Simulation summary

Formula; Space group; Case; Method; Remark; Result
monoclinic HfO2; P21/c; vacancy of O next to interstitial H, on the O site with 3 Hf neighbours at a mean 2.08 Å, net spin 0 μB at charge +1 and 1 μB at charge 0; HISS; "one charge is never the lowest (negative U); the host also self-traps holes; such values missed their lab check"; Eem^vert (h⁺ capture, initial q = 0) 5.00 eV
4H-SiC; P63mc; As on Si's site next to vanadium (V, which isn't a vacancy) on Si's site, on the hexagonal site of Si and the quasi-cubic site of Si, net spin 0 μB at charge +2 and 1 μB at charge +1; r2SCAN; "the pair isn't bound at some charges; such energies were too low in their lab check"; "vertical PL energy, conduction band electron captured by the defect at q = +2 1.82 eV; vertical photoionisation energy for electron release from charge state +1 2.42 eV; Eem^vert (h⁺ capture, initial q = +1) 0.18 eV; vertical absorption energy for exciting a valence band electron to the defect at charge +2 0.79 eV"
HfZrO4; Pc, No. 7; substitutional carbon on the oxygen site, O site, 2 Hf + 2 Zr neighbours at a mean 2.19 Å, net moment 1 μB at charge -1 and 0 μB at charge -2; r2SCAN; "one charge is never the lowest (negative U); the host also self-traps holes; such energies were too low in their lab check"; "Eem^vert (h⁺ capture, initial q = -2) 1.28 eV; vertical absorption energy for exciting a valence band electron to the defect at charge -1 3.19 eV"
periclase (MgO); -; substitutional rhodium on the magnesium site, net spin moment: 0 μB for charge +1, 1 μB for charge 0; DD-r²SCAN; such values missed their lab check; "vertical PL energy, conduction band electron captured by the defect at q = +1 2.25 eV; vertical photoionisation energy for electron release from charge state 0 5.72 eV; Eem^vert (h⁺ capture, initial q = 0) 2.90 eV; vertical absorption energy for exciting a valence band electron to the defect at charge +1 6.37 eV"